Rh2S3 (space group R-3c), Mn substituting for Rh, 1 in 12 by DFT (PBE) => unit-cell edge length a 5.996 Å, c-axis length 15.85 Å, ⟨dNN⟩ (dopant site, 6-fold coordination) 2.335 Å, volume change per atom -0.427 %
SnPtSe4, sheet by DFT (PBEsol) => unit-cell edge length a 3.757 Å, b-axis length 6.492 Å, thickness between the outermost atoms 3.001 Å